Calculated properties

GGA-PBEsol gives a neutral Mo vacancy (12-fold site) in rhombohedral WMo [R3] (32-atom cell, Mo-rich growth conditions) a defect formation energy of 3.69 eV.

PET-OMAD-S (machine-learned potential) gives a neutral Nb-on-Al antisite (site 1 of 6) in monoclinic Ta2NbNi3Al6 [Cm] (pure-element reservoirs, 36-atom supercell) a defect formation energy of 0.21 eV.

r2SCAN+SOC predicts that the tetragonal IrPt8 (110) surface [I4/mmm] (11.7-Å-thick slab) has a work function of 5.63 eV.

HSE predicts that a neutral Si-on-Ge antisite (site 4 of 7) in Sn3Ge7Si6 [R3m] (48-atom cell, from the pure elements) (remark: doubtful: it includes the strain energy of another functional's geometry) has a defect formation energy of 0.08 eV.